First-principles data

Within r²SCAN-D4/SMD//B3LYP-D4, the aqueous cleavage of the Si-O bond of SiF3-OSiH3 (a cluster model of SiO2) by HF (6 further explicit waters, etchant at 1 mol/L, associative path) (remark: this method missed its lab check) is found to have a Gibbs energy of the product complex relative to the separated reactants (25 °C) of -4.8 kJ/mol.
Within DD-PBE0 on HSE06 geometries, the B_Al–C_N center in AlN (charge +2, spin 1/2, about Cs symmetry, nucleus: Al with 3 N at 1.85 to 1.89 Å and 1 C at 2.33 Å, 2.33 Å from the atom with the most spin, mean of 2 alike) (remark: the isotropic part lacks core polarization) is found to have an isotropic ²⁷Al hyperfine coupling a of 17.0 MHz and an axial ²⁷Al hyperfine coupling b (A∥ = a + 2b) of 7.38 MHz.
An O atom (bonded to 2 Ga and 1 Zn at 1.84 to 1.97 Å) in amorphous InGaZnO_x (In/Ga/Zn molar ratio 1/3/6) (defect-free, melt-quenched sample 7) was studied in r²SCAN (remark: such values missed their lab check; a learned potential made the glass), where its quadrupole coupling C_Q of ¹⁷O equals 5.32 MHz and its field-gradient asymmetry η equals 0.50.
Within r²SCAN+rVV10, vacancy-compensated, anion-doped Pca2₁ HfO2 with C on 1.56% of anion sites and 1.56% of O sites empty (relaxed lattice, Hf32CO62 simulation cell) is found to have a volume per cation site of 33.23 Å³ and a mean polar displacement of the anions from their fluorite sites of 0.253 Å.
A C atom (in C5H4; bonded to H and 2 C, and to Rh of the surface; one of 4 alike) of the adsorbed product of the step C5H5* → C5H4* + H* (earlier: Cp is adsorbed alone) on bare Rh(111) (coverage 1.01 per nm²) was studied in RPBE ΔSCF on r²SCAN+rVV10 geometries (remark: not checked against measurements; the product may have lower forms), where its core-level C 1s binding-energy shift (relative to C bonded to H and 2 C in gaseous CpH, C-C 1.35 to 1.46 Å, after adding the adsorbate-free surface's work function) equals -1.49 eV.
An O atom (bonded to 2 In and 1 Ga at 1.88 to 2.15 Å) in amorphous ternary oxide containing indium and gallium in a mole ratio of 1 to 1 (defect-free, melt-quenched sample 6) was studied in HSE06 on r²SCAN geometries (remark: such values missed their lab check; a learned potential made the glass), where its quadrupole coupling C_Q of ¹⁷O equals 4.74 MHz.
the aqueous cleavage of the Si-C bond of Si(OSiH3)(OH)2-CH3 (a cluster model of a low-k organosilicate) by NH2O⁻ (3 further explicit waters, etchant at 1 mol/L, associative path) was studied in ωB97M-V/C-PCM//B3LYP-D4 (remark: this method missed its lab check), where its Gibbs energy of the reactant complex relative to the separated reactants (25 °C) equals -30.1 kJ/mol, its Gibbs energy of the first transition state relative to the separated reactants (Si-O forms, 25 °C) equals 21.8 kJ/mol, its Gibbs energy of the intermediate relative to the separated reactants (adduct, 25 °C) equals 4.4 kJ/mol, its Gibbs energy of the second transition state relative to the separated reactants (Si-C breaks and H transfer, 25 °C) equals 118.5 kJ/mol and its Gibbs energy of the product complex relative to the separated reactants (25 °C) equals -99.7 kJ/mol.
Within DFT-LDA, the antipolar Pbca phase of HfO2 with Al substituted on 12.5% of the cation sites and 3.12% of the O sites vacant for charge compensation (epitaxial constraint: polar phase (111), biaxial strain -2%, orientation of lowest energy for this phase, 1 SQS, Hf28Al4O62) (remark: not checked against measurements; a more distorted form of the stress-free polar phase is lower) is found to have an energy relative to the polar Pca21 film of -32.4 meV per formula unit.
An O atom (bonded to 1 Ga and 2 Zn; to 1 Ga and 3 Zn without the defect; 3.13 Å from the defect) at interstitial H (charge -1; as H on metal; nearest metals In at 1.8 Å, In at 1.9 Å, Zn at 2.8 Å, Ga at 2.9 Å and Zn at 3.2 Å) in amorphous InGaZnO_x (In/Ga/Zn molar ratio 5/1/3) was studied in r²SCAN (remark: such values missed their lab check; a learned potential made the glass; usually not the lowest form at this charge), where its quadrupole coupling C_Q of ¹⁷O equals 4.15 MHz and its field-gradient asymmetry η equals 0.66.
Ge segregant at the N-terminated Mo(110)/TiN(111) coincidence interface (0.98 nm² of interface per solute atom, surface cell ratio 14:13, relative rotation 0.8°, residual TiN strain 0.2% / -2.7%) was studied in r²SCAN (remark: this method missed its lab check; an idealized interface, with no sites tried inside the TiN; the fracture surfaces are metastable), where its Rice-Wang change in the work of separation per solute atom (negative if embrittling) (solute on the TiN fracture surface) equals -1.52 eV and its change in the work of separation per area (solute on the TiN fracture surface) equals -0.25 J/m².
Within RPBE//r²SCAN+rVV10, the reaction SiH3(NiPr2) → SiH3* + NiPr2* (dissociative adsorption) on bare monoclinic HfO2(-111) (1.31 nm² cell) (remark: not checked against measurements) is found to have an adsorption energy before reaction (negative if bound) of 0.96 eV, a reaction energy (from the separated reactants to the product) of 0.86 eV and a reaction energy (from the separated reactants to the product, at the best site found) of 0.39 eV.
An O atom (bonded to 2 In and 1 Ga; 2.97 Å from the defect) at interstitial H (charge -1; as a hydroxyl; nearest metals In at 2.6 Å, In at 2.8 Å, In at 2.8 Å, In at 2.8 Å and Ga at 2.8 Å) in amorphous ternary oxide containing indium and gallium in a mole ratio of 2 to 1 was studied in LAK on r²SCAN geometries (remark: such values missed their lab check; a learned potential made the glass; metals trap two of the electrons, and in HSE06 such forms are almost never as stable as charge +1; includes a lasting rearrangement of the glass; the sign means little, as η is near 1), where its quadrupole coupling C_Q of ¹⁷O equals 3.18 MHz.